With DFT-HSE06, we obtain for F interstitial near the amorphous SiO2/amorphous InGaZnO4 interface (1.7 Å into the amorphous InGaZnO4 from interface 2, bonded to 1 Ga + 1 Zn at charge +1, bonded to 1 In + 1 Zn at charge -1) (remark: one site in one model; shallow levels aren't counted; includes a wider rearrangement of the stack; the defect moves or rebonds away from this site; its depth differs with its charge) a stable charge state q at EF = EV (amorphous InGaZnO4) of 1 e and a stable charge state at the CBM of amorphous InGaZnO4 of -1 e.